Task: estimate the r2SCAN+SOC result for an In-for-Sn substitution (In_Sn) (next to 3 Ge and 1 Sn) in ordered Sn0.375Ge0.375Si0.25 [Pm, #6] (1 in 12) (remark: doubtful: it includes the strain energy of another functional's geometry).
Answer: substitution energy E_sub 0.2 eV